First-principles data

1. Li3NbO4 (P2/c), Mn on Li's site, site 2f at 0.5 0.87 0.25: DD-RSH-CAM (remark: further charges may be stable) transition level above valence band (+3/+2) 2.02 eV, transition level below conduction band (+3/+2) 5.02 eV, transition level above valence band (+2/+1) 3.14 eV, transition level below conduction band (+2/+1) 3.90 eV
2. ErRh3Si2 (Imma), (101) surface, ending in half a plane of Rh over 2 Si: r2SCAN surface energy 1.92 J/m²
3. SrBiS2F (No. 129), strontium-site vacancy, in the growth that favours it most: r2SCAN+rVV10 with HSE06 band edges (remark: further charges may be stable; By its imaginary polar vibration the perfect crystal would distort at 0 K, and these numbers are for the undistorted form) formation energy with Fermi level in mid gap 3.13 eV
4. GeSb3 (No. 166): r2SCAN+rVV10 nearest neighbours (Ge–Sb) 2.74 Å
5. La2RuC (Immm): r2SCAN+rVV10 nearest neighbours (Ru–C) 1.95 Å, nearest neighbours (La–C) 2.58 Å
6. Sc3Rh4Zn (No. 166), (0001) slab, Zn-terminated, with Rh beneath and, on the other side, Rh-terminated, with Sc beneath: r2SCAN mean surface energy 2.05 J/m², mean tensile surface stress averaged over directions 0.9 N/m
7. cubic CdS (No. 216), native sulfur interstitial: HSE06 (remark: further charges may be stable) zero phonon line (electron capture at charge +1) 1.43 eV, relaxation energy (electron capture at charge +1) 0.52 eV, mean phonon energy (electron capture at charge +1) 39 meV, lower bound on the Huang Rhys factor (electron capture at charge +1) 13.3, classical barrier to nonradiative capture (electron capture at charge +1) 0.40 eV, emission peak if radiative (electron capture at charge +1) 0.91 eV
8. Y2AlGe3 (No. 62), neutral germanium-site vacancy, site 4c at 0.03 0.25 0.68, Ge-rich: r2SCAN defect formation energy 0.61 eV
9. ordered Cd0.2Zn0.8Te0.8Se0.2 (No. 44), (100) slab, CdZn4Te4Se-terminated, with CdZn4Te4Se beneath, from the bulk band edges: HSE06 electron affinity 3.68 eV
10. CuAu-ordered Ga0.5Al0.5N, gallium-site magnesium: r2SCAN with HSE06 band edges (remark: further charges may be stable) transition level above valence band (0/-1) 0.81 eV, transition level below conduction band (0/-1) 3.36 eV
11. Nb3VSe6 (No. 182), (0001) slab, terminated by a half-occupied layer of V, with 3 Se beneath: r2SCAN work function 3.79 eV
12. Sb1.75Rh0.25Se3 (P1), random alloy: r2SCAN+rVV10 (remark: The cell didn't keep the structure that is given, since its atoms moved up to 1.3 Å from their sites, so its values are those of a distorted form) mixing energy 4.9 meV/atom, interaction parameter 0.112 eV per shared site, density 5.79 g/cm³, volume above Vegard's law 1.7 %
13. Y3Rh2Si3 (No. 63), (100) slab, Y3Rh2Si3-terminated, with Y3Rh2Si3 beneath: r2SCAN work function 3.94 eV
14. MnFe5Al6 (No. 65), (010) slab, Fe2Al2-terminated, with MnFeAl2 beneath: r2SCAN surface energy 1.94 J/m²
15. α-quartz GeO2 (P3121), N on O's site next to a vacancy of O: HSE06 (remark: N_O–v_O(+2) has rearranged away from the named sites; a lower state of N_O–v_O(+2) may be missing) net spin moment (charge +2) 1 μB
16. Cr3PdN (No. 115), Ca at infinite dilution: r2SCAN (remark: it replaces Cr) heat of solution at saturation 1.86 eV, change of volume 12.7 Å³ per solute atom
17. C14H9F3N3 (No. 2): r2SCAN+rVV10 energy above hull 354 meV/atom, cohesive energy 5.21 eV/atom, density 1.57 g/cm³
18. CaAl4O7 (C2/c), (110) surface, ending in O over Al, from the bulk band edges: r2SCAN electron affinity 1.70 eV
19. ScAg2Al (No. 225), P at infinite dilution: r2SCAN (remark: it replaces Ag) heat of solution at saturation 1.77 eV, change of volume -0.5 Å³ per solute atom
20. Ru, V_Ru-mediated Al_Ru diffusion: r2SCAN migration barrier (in all three dimensions) 2.11 eV, top of the highest hop in which the guest moves 0.89 eV, activation energy of diffusion 4.76 eV, vacancy formation energy 2.89 eV, solute-vacancy binding energy (positive if they attract) 0.24 eV
21. ordered Ba0.25Sr0.75F2 (No. 221), fluorine-site sulfur: r2SCAN with HSE06 band edges (remark: further charges may be stable) transition level above valence band (+3/+2) 2.22 eV, transition level below conduction band (+3/+2) 6.40 eV, transition level above valence band (+2/+1) 2.75 eV, transition level below conduction band (+2/+1) 5.87 eV, transition level above valence band (+1/0) 3.22 eV, transition level below conduction band (+1/0) 5.40 eV
22. La2CrO6 (No. 15), (20-1) slab, terminated by 2 O, with O beneath, from the bulk band edges: r2SCAN electron affinity 4.39 eV
23. Ca2Hf7O16 (No. 148), calcium-site vacancy: HSE06 transition level above valence band (+2/+1) 0.57 eV, transition level below conduction band (+2/+1) 5.41 eV
24. orthorhombic CsPbBr3 (No. 62), (010) slab, terminated by a half-occupied layer of Pb, with Br beneath: r2SCAN+rVV10 tensile surface stress averaged over directions 0.1 N/m